Calculated properties

## alpha-Al2O3 (R-3c), platinum interstitial, charge -1, spin 1/2, about C1 symmetry, nucleus: Pt with 3 O at 2.15 to 2.24 Å and 4 Al at 2.29 to 2.31 Å, part of the defect and with the most spin
HSE06 hybrid DFT results
remark: transition-metal guests' couplings missed their lab check; this charge is never the stable one
A_iso(¹⁹⁵Pt): 18721 MHz
anisotropic ¹⁹⁵Pt hyperfine coupling constant b (A∥ = a + 2b): 90.3 MHz